Calculated properties

Within DFT (r2SCAN), Zr2V3Co (R-3m) is found to have an elastic constant C11 of 232 GPa, an elastic constant C12 of 112 GPa, an elastic constant C13 of 140 GPa, an elastic constant C33 of 227 GPa, an elastic constant C44 of 65.6 GPa and an elastic constant C14 of 10.4 GPa. Na8HfP4 (Fd-3m) was studied in DFT (r2SCAN), where its elastic constant C11 equals 44.8 GPa, its elastic constant C12 equals 21.6 GPa and its elastic constant C44 equals 18.3 GPa. Tl2AgTaS4 (P21/c) was studied in r2SCAN+rVV10, where its elastic constant C46 equals -0.7 GPa. La3B4 (Immm) was studied in DFT (r2SCAN), where its elastic constant C44 equals 18.7 GPa, its elastic constant C55 equals 7.6 GPa and its elastic constant C66 equals 36.3 GPa.